First-principles data

At the DFT-PBE level, InSb(1 1 0) (11.7 Å thick film) shows a theoretical band gap of 0.51 eV. Experimentally, bulk InSb (sphalerite, F-43m) has a band gap of 0.17 eV (300 K, direct).
According to PET-OMat-S (machine-learned potential), the (0001) surface of alpha-quartz SiO2 (space group P3121) (10.9 Å film) has a surface energy of 2.23 J/m2. Experiment gives SiO2 (quartz, P3121) a mean surface energy of 0.78 J/m² (powder).
At the GFN1-xTB (tight binding) level, cubic ordered Si₀.₆₂₅Ge₀.₃₇₅ (space group #215) shows a transverse speed of sound in a polycrystal of 3.549 km/s and an elastic Debye temperature of 414.9 K.
According to PBE+D3, rhombohedral ordered Sn₀.₅Ge₀.₂₅Si₀.₂₅ (space group #160) has a formation energy of 0.12 eV/atom.